DFT results

crystal, symmetry, method, real permittivity ε′ at 633 nm, absorptive part ε2 of the complex permittivity for 633 nm light
Bi2NiMg6, P-62m, r²SCAN, 9.6, 31
AlAuHo, Pnma, r²SCAN, -3.6, 18
Al12AuY4, Im-3m, r²SCAN, -0.14, 29
La6CBi2N, Fm-3m, r2SCAN+rVV10, 0.28, 7.0
Ga2AgNi2, P4/mbm, r²SCAN, 4.2, 24
Fe6GaAl, P4/mmm, r²SCAN, -15, 28
Pt2Fe, P-62m, r²SCAN, -2.4, 27
AlTa4C2S, P-6m2, r²SCAN, -2.9, 20
Mo3BaSe3, P6_3/m, r²SCAN, 14, 4.6
PtRuWV, Pmmm, r²SCAN, -1.1, 39
GaAu3Zr2, Fmmm, r²SCAN, -3.4, 24
LaAlGe, I41md, r²SCAN, 0.40, 15